{"compound": "beta-silicon nitride", "system": "Si interstitial (Si_i), charge +1, spin 1/2, about S6 symmetry, nucleus: N with 3 Si at 1.75 to 1.77 Å, 2.52 Å from the atom with the most spin, mean of 6 alike", "method": "r2SCAN on HSE06 geometries", "remark": "in a test radical the isotropic part was over 25% off the all-electron value", "¹⁴N Fermi contact hyperfine constant [MHz]": 3.15, "axial part b of the ¹⁴N hyperfine interaction (A∥ = a_iso + 2b) [MHz]": 1.15}
{"compound": "aluminum nitride (AlN)", "system": "aluminum–nitrogen divacancy (VAl–VN), charge +1, spin 1/2, about C1 symmetry, nucleus: N with 3 Al at 1.86 to 1.88 Å, with the most spin", "method": "r2SCAN on HSE06 geometries", "remark": "in a test radical the isotropic part was over 25% off the all-electron value", "¹⁴N Fermi contact hyperfine constant [MHz]": 50.6, "axial part b of the ¹⁴N hyperfine interaction (A∥ = a_iso + 2b) [MHz]": 34.9}
{"compound": "wurtzite GaN", "space_group": "P63mc", "system": "interstitial Fe, charge +1, spin 3/2, about C3v symmetry, nucleus: N with 4 Ga at 1.94 to 2.09 Å and 1 Fe at 2.11 Å, 2.11 Å from the atom with the most spin, mean of 3 alike", "method": "r2SCAN on HSE06 geometries", "remark": "in a test radical the isotropic part was over 25% off the all-electron value", "¹⁴N Fermi contact hyperfine constant [MHz]": 4.93, "axial part b of the ¹⁴N hyperfine interaction (A∥ = a_iso + 2b) [MHz]": 0.46}